Simulation summary

Calculations on an Au-on-Si substitution (AuSi) in beta-trisilicon tetranitride (charge 0, spin 1/2, about C1 symmetry, nucleus: N with 3 Si at 1.73 to 1.74 Å, 2.67 Å from the atom with the most spin) with r²SCAN on HSE06 geometries (remark: the ground state is unsure; in a test radical the isotropic part was over 25% off the all-electron value) yield an isotropic ¹⁴N hyperfine coupling a of 3.98 MHz and an axial ¹⁴N hyperfine coupling b (A∥ = a + 2b) of 1.76 MHz.